First-principles data

compound  symmetry  system  theory  remark  highest Γ-point phonon frequency [1/cm]
AlGa5N2P4  P3m1, #156  on the lattice of Ga5AlN2As4  r2SCAN meta-GGA  without LO-TO splitting  591
Al2PtNi  P4/mmm, #123  -  BEEF-vdW  without LO-TO splitting  322
NbTa2  I4/mmm, #139  -  BEEF-vdW  without LO-TO splitting  178
Zn3Hg2S2Te3  R3m, #160  +0.5% biaxial strain in the (10-10) plane  PET-OMat-S (machine-learned potential)  without LO-TO splitting  296
InCu3Ba  I4mm, #107  -  PET-MAD-S 1.6 (machine-learned potential)  without LO-TO splitting  168
SnCdPb2S4  Pmm2, #25  -  DFT (PBEsol)  without LO-TO splitting  237
InScS2  P6_3/mmc, #194  -  MACE-MPA-0 (machine-learned potential)  without LO-TO splitting  352
W10AgAu  C2/m  on the lattice of Ta10AgAu  MACE-MPA-0 (machine-learned potential)  without LO-TO splitting  112
GaCd2AgTe4  I-42m, #121  -0.5% biaxial strain in the (001) plane  PET-OMAD-S (machine-learned potential)  without LO-TO splitting  196
InTl3K2Br6  C2, #5  +1.5% biaxial strain in the (001) plane, other dimensions held  DFT (PBEsol)  without LO-TO splitting  114
Pt4Ru  I4/m, #87  -  DFT (PBEsol)  without LO-TO splitting  186
InRhHf4  P4/mmm, #123  -  HSE06 hybrid DFT  without LO-TO splitting  174
NbB3  R-3m, #166  on the lattice of MoB3  MACE-MPA-0 (machine-learned potential)  without LO-TO splitting  848
Cs3RbTe2  P-4m2  -  PET-OMat-S (machine-learned potential)  without LO-TO splitting  74
Y2Ge  R-3m, #166  -  rev-vdW-DF2  without LO-TO splitting  175
Zn3Cd2S2Te3  R3m, #160  -  Stillinger-Weber (force field)  without LO-TO splitting  416